First-principles data

[B2GP-PLYP-D3(BJ)//ωB97X-D3(BJ)] gas-phase dissociative ionization e⁻ + Mo(EtCp)H2 → Mo(EtCp)H + H⁺ + 2 e⁻ (remark: not checked against measurements; a ground state's spin is unsure): E_th (thermochemical, 0 K) = 16.25 eV
[r2SCAN-D4//ωB97X-D3(BJ)] gas-phase dissociative ionization e⁻ + SiH2(NHtBu)2 → SiH2(NHtBu) + NHtBu⁺ (rearranged) + 2 e⁻ (remark: not checked against measurements): E_th (thermochemical, 0 K) = 8.98 eV
[B2GP-PLYP-D3(BJ)//ωB97X-D3(BJ)] the gas-phase dissociative electron attachment e⁻ + OsO3F → OsO2F⁻ + O (remark: not checked against measurements): E_th (thermochemical, 0 K) = 1.37 eV
[B2GP-PLYP-D3(BJ)//ωB97X-D3(BJ)] gas-phase dissociative electron attachment e⁻ + HfF(NMe2)3 → Hf(NMe2)3 + F⁻ (remark: not checked against measurements): E_th (thermochemical, 0 K) = 3.75 eV
[B2GP-PLYP-D3(BJ)//ωB97X-D3(BJ)] the gas-phase dissociative electron attachment e⁻ + Pd(CO) → Pd⁻ + CO (remark: not checked against measurements): E_th (thermochemical, 0 K) = 1.53 eV
[B2GP-PLYP-D3(BJ)//ωB97X-D3(BJ)] dissociative (e,2e) reaction of gas-phase AgI leading to I⁺ and atomic Ag (remark: not checked against measurements; includes a large, rough spin-orbit shift): E_th (thermochemical, 0 K) = 12.64 eV
[r2SCAN-D4//ωB97X-D3(BJ)] gas-phase electron-impact dissociative ionization Ni(CO)3(NH3) + e⁻ → CO⁺ + Ni(CO)2(NH3) + 2e⁻ (remark: not checked against measurements): E_th (thermochemical, 0 K) = 15.23 eV
[CCSD(T)//ωB97X-D3(BJ)] the gas-phase dissociative ionization e⁻ + TaHCl2 → TaCl2 + H⁺ + 2 e⁻ (remark: not checked against measurements; a ground state's spin is unsure): E_th (thermochemical, 0 K) = 16.65 eV